Computed values

| compound | symmetry | system | functional | result |
|---|---|---|---|---|
| Bi₂SbAsS₆Se₂ | #1 | on the lattice of In2SbAsS6Se2 | r²SCAN | hole effective mass (harmonic mean over directions) 0.702 m_e |
| RuNi₅Cu₂ | #187 | at 2.5 GPa | PBEsol+DMFT | largest long-lived d-shell local moment in the paramagnetic state 0.352 Bohr magnetons; largest instantaneous d-shell moment m_inst 1.543 Bohr magnetons; quasiparticle mass renormalization 2.240 |
| HfPdAu | I4mm | - | r²SCAN | formation energy -0.8 eV/atom |
| As4GeS8 | F-43m | at 1.5 GPa | rSCAN | median optical excitation energy 3.852 eV |